[PBE0-D3(BJ)//ωB97X-D3(BJ)] gas-phase dissociation SiH2(OiPr) → SiH(OiPr) + H (remark: not checked against measurements): bond dissociation energy at 0 K = 2.38 eV
[B2GP-PLYP-D3(BJ)//ωB97X-D3(BJ)] gas-phase dissociation iPrCpH → C8H11 (SMILES C[C](C)C1=CC=CC1) + H, parent molecule: 1-isopropylcyclopentadiene (remark: not checked against measurements; spin-contaminated): bond dissociation energy at 0 K = 3.25 eV
[ωB97M-V//ωB97X-D3(BJ)] LaCl3 + NH3 dissociation channel of the isolated LaCl3(NH3) molecule (remark: not checked against measurements): bond dissociation energy at 0 K = 1.23 eV
[PBE0-D3(BJ)//ωB97X-D3(BJ)] reaction H3PO3(g) → HOPHO2(g) + H(g), parent molecule: phosphonic acid (remark: not checked against measurements): bond dissociation energy at 0 K = 4.65 eV
[B2GP-PLYP-D3(BJ)//ωB97X-D3(BJ)] gas-phase dissociation RuCpEt → RuEt + Cp (remark: not checked against measurements; a species has a lower, rearranged form): bond dissociation energy at 0 K = 4.54 eV
[ωB97M-V//ωB97X-D3(BJ)] the gas-phase dissociation ZrCl(OMe)2 → ZrCl(OMe) + OCH3 (remark: not checked against measurements; a ground state's spin is unsure): bond dissociation energy at 0 K = 5.21 eV
[PBE0-D3(BJ)//ωB97X-D3(BJ)] gas-phase dissociation Si(tBu)Cl3 → Si(tBu)Cl2 + Cl (remark: not checked against measurements): bond dissociation energy at 0 K = 4.68 eV
[B2GP-PLYP-D3(BJ)//ωB97X-D3(BJ)] gas-phase dissociation TaMe → Ta + CH3 (remark: not checked against measurements; an atom's spin-orbit lowering may be too small): bond dissociation energy at 0 K = 2.47 eV
[r²SCAN-D4//ωB97X-D3(BJ)] the gas-phase dissociation Ge(vinyl) → Ge + C2H3 (remark: not checked against measurements; an atom's spin-orbit lowering may be too small): bond dissociation energy at 0 K = 2.94 eV
[r²SCAN-D4//ωB97X-D3(BJ)] reaction C2F5CH2OH(g) → CF3CF2CH2O(g) + H(g), parent molecule: 2,2,3,3,3-pentafluoro-1-propanol (remark: not checked against measurements): bond dissociation energy at 0 K = 4.27 eV
[ωB97M-V//ωB97X-D3(BJ)] gas-phase dissociation SiPhCl3 → SiPhCl2 + Cl (remark: not checked against measurements): bond dissociation energy at 0 K = 4.82 eV
[B2GP-PLYP-D3(BJ)//ωB97X-D3(BJ)] gas-phase dissociation SiCpCl → SiCp + Cl (remark: not checked against measurements): bond dissociation energy at 0 K = 4.50 eV
[CCSD(T)//ωB97X-D3(BJ)] gas-phase dissociation MoMeCl → MoCl + CH3 (remark: not checked against measurements): bond dissociation energy at 0 K = 2.31 eV
[r²SCAN-D4//ωB97X-D3(BJ)] the gas-phase dissociation Si(OH)2(OEt) → Si(OH)2 + OEt (remark: not checked against measurements; a structure keeps a stray imaginary mode): bond dissociation energy at 0 K = 2.91 eV
[B2GP-PLYP-D3(BJ)//ωB97X-D3(BJ)] the gas-phase dissociation BMeI → BMe + I (remark: not checked against measurements): bond dissociation energy at 0 K = 2.53 eV
[CCSD(T)//ωB97X-D3(BJ)] the gas-phase dissociation MnF3 → MnF2 + F (remark: not checked against measurements): bond dissociation energy at 0 K = 3.05 eV
[B2GP-PLYP-D3(BJ)//ωB97X-D3(BJ)] gas-phase dissociation SiMe3(nPr) → SiMe2(nPr) + CH3 (remark: not checked against measurements): bond dissociation energy at 0 K = 3.87 eV
[ωB97M-V//ωB97X-D3(BJ)] Ga + SiH3O dissociation channel of the isolated Ga(OSiH3) molecule (remark: not checked against measurements): bond dissociation energy at 0 K = 4.98 eV
[CCSD(T)//ωB97X-D3(BJ)] gas-phase dissociation GeMeEt → GeMe + C2H5 (remark: not checked against measurements): bond dissociation energy at 0 K = 2.60 eV
[ωB97M-V//ωB97X-D3(BJ)] reaction NbF4Cl(g) → NbF4(g) + Cl(g) (remark: not checked against measurements): bond dissociation energy at 0 K = 3.53 eV
[CCSD(T)//ωB97X-D3(BJ)] BCl + NH2 dissociation channel of the isolated BCl(NH2) molecule (remark: not checked against measurements): bond dissociation energy at 0 K = 3.90 eV
[B2GP-PLYP-D3(BJ)//ωB97X-D3(BJ)] gas-phase dissociation Ta(NtBu)(NH2) → Ta(NH2) + NtBu (remark: not checked against measurements; spin-contaminated): bond dissociation energy at 0 K = 6.16 eV
[PBE0-D3(BJ)//ωB97X-D3(BJ)] VO2 + OH dissociation channel of the isolated VO2(OH) molecule (remark: not checked against measurements): bond dissociation energy at 0 K = 4.44 eV
[PBE0-D3(BJ)//ωB97X-D3(BJ)] gas-phase dissociation Ge(NMe2) → Ge + NMe2 (remark: not checked against measurements; an atom's spin-orbit lowering may be too small): bond dissociation energy at 0 K = 3.13 eV
[ωB97M-V//ωB97X-D3(BJ)] gas-phase dissociation NiF(acac) → NiF + acac, acac: acetylacetonato (remark: not checked against measurements): bond dissociation energy at 0 K = 4.19 eV
[r²SCAN-D4//ωB97X-D3(BJ)] gas-phase dissociation butyrolactone → C4H5O2 (SMILES O=C1[CH]CCO1) + H, parent molecule: γ-butyrolactone (remark: not checked against measurements): bond dissociation energy at 0 K = 3.75 eV
[ωB97M-V//ωB97X-D3(BJ)] reaction HCOCl(g) → HCO(g) + Cl(g) (remark: not checked against measurements): bond dissociation energy at 0 K = 3.54 eV
[PBE0-D3(BJ)//ωB97X-D3(BJ)] reaction HfHCl2(g) → HfCl2(g) + H(g) (remark: not checked against measurements): bond dissociation energy at 0 K = 3.01 eV
[ωB97M-V//ωB97X-D3(BJ)] the gas-phase dissociation GeH(OMe) → GeH + OCH3 (remark: not checked against measurements): bond dissociation energy at 0 K = 3.72 eV
[PBE0-D3(BJ)//ωB97X-D3(BJ)] reaction PtF2(g) → PtF(g) + F(g) (remark: not checked against measurements): bond dissociation energy at 0 K = 4.51 eV
[CCSD(T)//ωB97X-D3(BJ)] reaction CH2FCF2(g) → C2HF3(g) + H(g), parent molecule: 1,1,2-trifluoroethyl radical (remark: not checked against measurements): bond dissociation energy at 0 K = 1.81 eV
[PBE0-D3(BJ)//ωB97X-D3(BJ)] gas-phase dissociation WCp(CO) → WCp + CO (remark: not checked against measurements; a ground state's spin is unsure; a structure keeps a stray imaginary mode): bond dissociation energy at 0 K = 2.57 eV